Calculations on triclinic Cd₄Hg₂SSe₅ (P1) with DFT-r2SCAN yield a theoretical band-gap energy of 0.47 eV.

Calculations on the (112̄0) face of rhombohedral ordered In₀.₅Al₀.₅Sb (R3m) (11.4 Å thick film) with HSE06@PBE yield a theoretical band-gap energy of 1.11 eV.

Calculations on the (001) face of orthorhombic W₂Ag (Fmmm) (6.9 Å thick film) with DFT-PBEsol yield a specific surface energy of 4.03 J/m².

With RPBE+D3, we obtain for a two-dimensional structure of rhombohedral BiSbSeTe₂ (R3m) (number of layers: 1) a theoretical band-gap energy of 0.81 eV.

Calculations on a Ta-for-Zr substitution in monoclinic MgPbZr₂S₆ (Pm) (site fraction 1/6) with PET-OMat-S (machine-learned potential) yield a ΔE_sub of 1.88 eV.

With PET-OMAD-S (machine-learned potential), we obtain for monoclinic SnPbSi₄C₅Ge (Cm) a ΔHf of 0.49 eV per atom.

Calculations on a sheet of SnPtS2Se2 (C2/m) (2 layers) with PBE+D3(BJ) yield a cleavage energy of 0.37 J/m².

Calculations on a neutral In vacancy in TaInSe2 (P3m1) (36-atom cell, from the pure elements) with DFT-PBEsol yield an E_form of 0.75 eV.

Calculations on the (112̄0) face of WZ GaAs (6.0 Å thick film) with WC (remark: doubtful: it includes the strain energy of another functional's geometry) yield a specific surface energy of 0.64 J/m². Measurements on GaAs (F-43m) find a surface energy of 0.87 J/m² ((110) face, fracture energy, fracture experiments).

Calculations on bcc Na with DFT-PBEsol yield an electronic DOS in a window of about ±0.4 eV centered on the Fermi energy of 0.467 states/eV per atom.

Calculations on an Al-for-Ge substitution in hexagonal GeO₂ (16.7% Al doping) with DFT-PBEsol yield a total magnetization of the cell of 1 μ_B and a highest spin magnetic moment among all atomic sites of 0.164 μ_B.

Calculations on the (111) surface of PtIn2 (Fm-3m) (7.5 Å film) with DFT-PBEsol yield an electronic DOS in a window of about ±0.2 eV centered on the Fermi energy of 0.570 states/eV per atom.